Relaxed structures from a DFT study of Ru on Al's site in Al8SbAs7 (F-43m)

They can include metastable forms and reference structures, such as a clean host or a free molecule. Learned potentials proposed many of the starting structures, and made any amorphous part.

A periodic cell (Al31As28RuSb4, charge -2, net moment 1 μB), relaxed in DD-RSH-CAM:
64
Lattice="0 11.485 0 -11.485 0 0 0 0 11.485" pbc="T T T"
As -2.875 2.854 0.001
Sb -5.808 5.676 0.086
Sb -11.305 0.162 0.156
Al -4.327 1.414 1.425
Al -10.073 7.163 1.427
Al -1.433 10.052 1.434
Ru -9.755 1.726 1.492
Al -7.402 4.096 1.508
Al -1.402 4.237 1.47
Al -4.258 7.228 1.466
Al -7.252 10.076 1.462
As -8.726 0.016 2.857
As -11.46 2.772 2.868
As -5.769 2.834 2.865
As -8.656 5.726 2.87
As -2.878 5.722 2.853
As -5.761 8.613 2.852
As -0.022 8.607 2.856
As -2.876 11.47 2.854
Al -7.306 1.453 4.216
Al -10.038 4.193 4.22
Al -1.508 7.22 4.239
Al -4.264 9.984 4.236
Al -1.439 1.437 4.29
Al -4.337 4.289 4.278
Al -7.196 7.155 4.276
Al -10.055 10.04 4.291
Sb -5.748 0.002 5.742
As -8.626 2.865 5.748
As -2.888 2.869 5.711
As -5.759 5.729 5.722
Sb -0.001 5.745 5.749
As -8.617 8.597 5.711
As -2.888 8.603 5.743
As -0.022 11.464 5.734
Al -10.069 1.416 7.164
Al -4.222 1.492 7.229
Al -1.527 4.245 7.222
Al -7.189 4.296 7.17
Al -4.328 7.157 7.171
Al -9.993 7.265 7.231
Al -7.241 9.956 7.22
Al -1.446 10.042 7.181
As -5.719 2.867 8.578
As -0.032 2.859 8.586
As -2.899 5.735 8.626
As -8.618 5.765 8.578
As -5.749 8.587 8.626
As -0.017 8.624 8.634
As -8.629 11.447 8.582
As -2.859 11.473 8.639
Al -7.171 1.412 9.968
Al -4.286 4.246 10.027
Al -10.069 4.319 9.977
Al -7.236 7.196 10.024
Al -10.042 10.039 10.044
Al -1.435 1.445 10.054
Al -1.444 7.158 10.06
Al -4.327 10.043 10.06
As -8.555 2.927 11.231
As -0.011 5.708 11.478
As -8.632 8.605 11.479
As -2.861 8.626 11.475
As -5.781 11.474 11.476

A periodic cell (Al31As28RuSb4, charge -2, net moment 3 μB), relaxed in DD-RSH-CAM:
64
Lattice="0 11.485 0 -11.485 0 0 0 0 11.485" pbc="T T T"
Sb -5.765 5.721 0.033
Sb -11.4 0.086 0.092
Al -4.326 1.417 1.417
Al -10.069 7.16 1.418
Al -1.466 10.019 1.432
Al -7.308 4.178 1.456
Al -1.445 4.289 1.457
Al -4.252 7.234 1.475
Al -7.197 10.04 1.458
Ru -9.9 1.587 1.577
As -0.008 8.612 2.85
As -2.874 11.478 2.85
As -5.767 2.846 2.857
As -0.067 2.884 2.883
As -8.641 5.719 2.857
As -2.89 5.747 2.862
As -5.74 8.595 2.862
As -8.602 11.418 2.884
Al -7.277 1.441 4.219
Al -10.045 4.209 4.218
Al -1.492 7.23 4.24
Al -4.256 9.994 4.24
Al -1.445 1.458 4.282
Al -4.335 4.293 4.284
Al -7.194 7.151 4.283
Al -10.028 10.041 4.282
As -8.631 2.856 5.726
As -2.897 2.868 5.728
As -5.76 5.727 5.726
As -8.618 8.589 5.728
As -2.88 8.606 5.74
As -0.005 11.48 5.704
Sb -5.732 0.01 5.753
Sb -11.476 5.753 5.753
Al -10.069 1.417 7.16
Al -4.238 1.499 7.246
Al -1.506 4.241 7.219
Al -7.198 4.289 7.16
Al -9.988 7.248 7.245
Al -4.326 7.16 7.167
Al -7.246 9.98 7.219
Al -1.428 10.057 7.156
As -5.751 2.862 8.595
As -0.018 2.857 8.599
As -8.625 5.736 8.595
As -2.886 5.736 8.609
As -5.751 8.6 8.609
As -0.01 8.624 8.612
As -8.629 11.468 8.6
As -2.861 11.475 8.612
Al -7.201 1.443 10.033
Al -1.462 1.446 10.03
Al -4.278 4.243 9.997
Al -10.043 4.286 10.033
Al -7.244 7.208 9.998
Al -1.435 7.166 10.044
Al -10.041 10.025 10.031
Al -4.321 10.05 10.044
As -8.611 2.875 11.389
As -2.882 2.863 11.476
As -0.014 5.72 11.471
As -8.624 8.605 11.475
As -2.876 8.61 11.461
As -5.767 11.472 11.471

A periodic cell (Al31As28RuSb4, charge +2, net moment 3 μB), relaxed in DD-RSH-CAM:
64
Lattice="0 11.485 0 -11.485 0 0 0 0 11.485" pbc="T T T"
As -2.895 2.87 0.005
As -8.629 8.604 0.005
Sb -11.381 0.118 0.095
Al -4.331 1.424 1.428
Al -1.46 4.33 1.376
Al -10.074 7.168 1.429
Al -7.169 10.039 1.376
Al -7.255 4.243 1.473
Al -4.252 7.247 1.462
Al -1.489 10.01 1.535
Ru -9.895 1.604 1.585
As -5.749 2.88 2.842
As -8.618 5.749 2.842
As -2.895 0.009 2.869
As -0.067 2.821 2.896
As -2.886 5.732 2.862
As -5.766 8.613 2.861
As -0.005 8.604 2.869
As -8.678 11.432 2.896
Al -7.258 1.553 4.227
Al -9.946 4.241 4.227
Al -1.522 7.236 4.236
Al -4.263 9.977 4.237
Al -4.334 4.313 4.299
Al -7.187 7.165 4.299
Al -1.5 1.382 4.368
Al -10.117 9.998 4.368
As -2.898 2.884 5.733
Sb -0.024 5.729 5.713
As -5.749 5.751 5.728
As -8.615 8.601 5.734
As -2.884 8.615 5.746
Sb -5.769 11.475 5.713
As -8.624 2.875 5.759
As -0.022 11.476 5.758
Al -10.071 1.428 7.16
Al -4.263 1.506 7.226
Al -7.172 4.327 7.162
Al -1.518 4.256 7.226
Al -9.993 7.236 7.226
Al -4.324 7.175 7.167
Al -7.243 9.981 7.226
Al -1.451 10.048 7.178
As -8.609 0.025 8.585
As -2.86 -0.001 8.631
As -11.474 2.89 8.585
As -5.745 2.888 8.591
As -8.611 5.754 8.591
As -2.871 5.768 8.608
As -5.732 8.628 8.608
As -0.015 8.639 8.631
Al -7.142 1.423 10.001
Al -1.497 1.573 9.968
Al -4.255 4.264 9.966
Al -10.076 4.357 10.001
Al -7.235 7.244 9.966
Al -9.926 10.002 9.968
Al -1.44 7.183 10.058
Al -4.316 10.059 10.057
As -8.643 2.857 11.388
As -5.752 0.01 11.472
Sb -5.755 5.743 11.464
As -0.003 5.747 11.472
As -2.846 8.653 11.477

A periodic cell (Al31As28RuSb4, charge +2, net moment 1 μB), relaxed in DD-RSH-CAM with forces of up to 0.15 eV/Å left:
64
Lattice="0 11.485 0 -11.485 0 0 0 0 11.485" pbc="T T T"
As -2.894 2.867 0
As -8.632 8.605 0
Sb -11.386 0.113 0.091
As -8.688 2.81 0.068
Al -4.332 1.428 1.426
Al -1.479 4.346 1.372
Al -10.071 7.167 1.426
Al -7.153 10.02 1.372
Al -7.249 4.25 1.509
Al -4.253 7.245 1.46
Al -1.492 10.006 1.514
Ru -9.967 1.532 1.612
As -8.621 0.01 2.837
As -0.004 2.878 2.837
As -2.886 0.015 2.856
As -5.725 2.893 2.854
As -2.885 5.747 2.865
As -8.605 5.773 2.854
As -11.484 8.613 2.856
As -5.752 8.614 2.865
Al -7.232 1.565 4.235
Al -9.934 4.267 4.234
Al -1.511 7.248 4.238
Al -4.251 9.988 4.238
Al -1.479 1.399 4.332
Al -4.322 4.324 4.31
Al -7.175 7.177 4.309
Al -10.099 10.02 4.332
As -0.009 0.004 5.727
As -8.624 2.874 5.747
As -2.888 2.883 5.732
As -5.753 5.747 5.74
Sb -0.018 5.734 5.712
As -8.615 8.611 5.732
As -2.882 8.616 5.742
Sb -5.764 11.481 5.712
Al -10.07 1.429 7.151
Al -4.268 1.501 7.236
Al -7.182 4.317 7.166
Al -1.506 4.256 7.225
Al -9.998 7.231 7.236
Al -4.322 7.177 7.164
Al -7.243 9.993 7.225
Al -1.443 10.056 7.156
As -8.622 0.024 8.586
As -11.475 2.876 8.585
As -5.78 2.872 8.616
As -8.627 5.719 8.616
As -2.878 5.756 8.598
As -5.742 8.62 8.598
As -0.022 8.642 8.618
As -2.857 11.476 8.618
Al -7.185 1.393 10.042
Al -1.499 1.555 9.965
Al -10.106 4.313 10.041
Al -4.261 4.252 9.961
Al -7.247 7.238 9.961
Al -1.446 7.185 10.039
Al -9.944 10 9.964
Al -4.314 10.053 10.038
Sb -5.763 5.736 11.464
As -0.017 5.757 11.471
As -2.854 8.645 11.467
As -5.742 11.481 11.471

A periodic cell (Al31As28RuSb4, net moment 1 μB), relaxed in HSE06 with forces of up to 0.13 eV/Å left:
64
Lattice="0 11.485 0 -11.485 0 0 0 0 11.485" pbc="T T T"
Sb -11.384 0.085 0.089
Al -4.32 1.421 1.421
Al -1.394 4.272 1.398
Al -10.055 7.163 1.422
Al -7.202 10.045 1.432
Ru -9.855 1.503 1.519
Al -7.261 4.237 1.458
Al -4.229 7.229 1.473
Al -1.458 10.009 1.496
As -11.418 2.778 2.815
As -5.766 2.852 2.846
As -2.87 0.001 2.86
As -8.605 5.747 2.857
As -2.857 5.698 2.853
As -11.481 8.591 2.872
As -5.739 8.605 2.866
As -8.71 11.429 2.913
Al -7.268 1.48 4.233
Al -9.961 4.216 4.216
Al -1.499 7.21 4.238
Al -4.238 9.984 4.243
Al -1.414 1.406 4.297
Al -4.322 4.279 4.289
Al -7.169 7.159 4.307
Al -10.076 9.986 4.359
As -2.863 2.857 5.707
Sb -11.474 5.718 5.716
As -5.728 5.729 5.726
As -2.863 8.601 5.74
Sb -5.738 11.477 5.731
As -0.004 11.462 5.749
As -8.605 2.867 5.752
As -8.601 8.585 5.752
Al -10.055 1.421 7.16
Al -4.234 1.494 7.231
Al -1.501 4.239 7.212
Al -7.162 4.306 7.168
Al -9.986 7.224 7.234
Al -4.308 7.165 7.167
Al -7.227 9.981 7.234
Al -1.439 10.048 7.181
As -8.607 0.005 8.594
As -11.474 2.877 8.585
As -5.737 2.868 8.6
As -8.6 5.746 8.591
As -2.865 5.745 8.601
As -5.721 8.613 8.612
As -0.002 8.62 8.621
As -2.857 11.481 8.639
Al -7.194 1.448 10.033
Al -1.45 1.51 10.008
Al -4.25 4.248 9.981
Al -10.053 4.334 10.003
Al -7.224 7.228 9.983
Al -9.971 10.011 10.001
Al -1.439 7.179 10.053
Al -4.321 10.059 10.07
As -8.661 2.899 11.422
As -5.777 0.01 11.483
As -2.874 2.862 11.477
As -11.478 5.744 11.458
Sb -5.736 5.739 11.48
As -8.613 8.6 11.478
As -2.85 8.641 11.479

A periodic cell (Al31As28RuSb4, net moment 1 μB), relaxed in DD-RSH-CAM with forces of up to 0.14 eV/Å left:
64
Lattice="0 11.485 0 -11.485 0 0 0 0 11.485" pbc="T T T"
As -5.781 0.012 -0.001
Sb -11.384 0.084 0.085
Al -4.321 1.421 1.421
Al -1.391 4.271 1.397
Al -10.056 7.163 1.422
Al -7.204 10.045 1.436
Ru -9.854 1.494 1.521
Al -7.265 4.236 1.454
Al -4.227 7.229 1.474
Al -1.458 10.009 1.497
As -11.415 2.778 2.813
As -5.77 2.851 2.843
As -2.869 0.003 2.86
As -8.603 5.748 2.856
As -2.856 5.695 2.852
As -11.481 8.59 2.873
As -5.737 8.605 2.866
As -8.713 11.42 2.921
Al -7.271 1.478 4.231
Al -9.959 4.216 4.215
Al -1.5 7.209 4.237
Al -4.236 9.984 4.243
Al -1.411 1.407 4.295
Al -4.324 4.277 4.287
Al -7.168 7.159 4.307
Al -10.077 9.981 4.366
As -2.862 2.856 5.704
Sb -11.473 5.718 5.715
As -5.727 5.728 5.726
As -2.862 8.601 5.741
Sb -5.737 11.477 5.731
As -8.605 2.866 5.751
As -8.599 8.583 5.755
As -0.004 11.462 5.75
Al -10.056 1.421 7.16
Al -4.233 1.495 7.231
Al -1.503 4.239 7.21
Al -7.161 4.306 7.167
Al -9.985 7.224 7.235
Al -4.308 7.165 7.167
Al -7.226 9.981 7.235
Al -1.44 10.049 7.182
As -8.606 0.006 8.594
As -11.474 2.879 8.584
As -5.736 2.868 8.599
As -8.597 5.747 8.59
As -2.865 5.745 8.601
As -5.72 8.614 8.613
As -0.002 8.621 8.621
As -2.856 11.482 8.641
Al -7.198 1.454 10.035
Al -1.45 1.514 10.008
Al -4.25 4.248 9.98
Al -10.052 4.338 10.001
Al -7.224 7.229 9.983
Al -9.968 10.01 9.999
Al -1.441 7.181 10.053
Al -4.323 10.062 10.072
As -8.669 2.902 11.42
As -2.875 2.862 11.478
As -11.479 5.746 11.457
Sb -5.735 5.74 11.481
As -8.613 8.6 11.479
As -2.85 8.643 11.48

A periodic cell (Al31As28RuSb4, atomic moments summing to 0.7 μB), relaxed in r2SCAN with forces of up to 0.11 eV/Å left:
64
Lattice="0 11.485 0 -11.485 0 0 0 0 11.485" pbc="T T T"
Sb -11.385 0.087 0.09
Al -4.318 1.42 1.421
Al -1.399 4.272 1.402
Al -10.055 7.161 1.422
Al -7.201 10.046 1.427
Ru -9.872 1.518 1.516
Al -7.257 4.236 1.461
Al -4.228 7.233 1.475
Al -1.462 10.006 1.499
As -11.429 2.782 2.829
As -5.762 2.854 2.846
As -2.871 -0.001 2.862
As -8.607 5.742 2.857
As -2.859 5.702 2.855
As -11.479 8.592 2.871
As -5.743 8.605 2.865
As -8.703 11.449 2.898
Al -7.268 1.488 4.23
Al -9.964 4.217 4.221
Al -1.5 7.215 4.236
Al -4.241 9.982 4.241
Al -1.421 1.405 4.302
Al -4.321 4.28 4.291
Al -7.172 7.157 4.306
Al -10.071 10 4.346
As -2.864 2.858 5.712
Sb -11.479 5.724 5.723
As -5.73 5.729 5.727
As -8.603 8.589 5.745
As -2.866 8.602 5.74
Sb -5.74 11.478 5.734
As -0.005 11.461 5.748
As -8.605 2.868 5.752
Al -10.055 1.419 7.158
Al -4.234 1.5 7.233
Al -1.501 4.236 7.218
Al -7.163 4.307 7.168
Al -9.979 7.229 7.236
Al -4.308 7.163 7.166
Al -7.231 9.977 7.233
Al -1.438 10.045 7.179
As -8.607 0.003 8.594
As -11.472 2.874 8.587
As -5.736 2.869 8.6
As -8.601 5.743 8.594
As -2.865 5.744 8.603
As -5.722 8.612 8.61
As -0.002 8.617 8.622
As -2.859 11.478 8.634
Al -7.186 1.441 10.029
Al -1.456 1.51 10.001
Al -4.247 4.246 9.98
Al -10.047 4.322 10.01
Al -7.226 7.23 9.979
Al -9.969 10.008 9.998
Al -1.435 7.172 10.055
Al -4.319 10.055 10.068
As -8.643 2.888 11.425
As -5.77 0.007 11.481
As -2.874 2.86 11.477
As -11.475 5.735 11.462
Sb -5.734 5.742 11.478
As -8.614 8.598 11.477
As -2.846 8.637 11.477
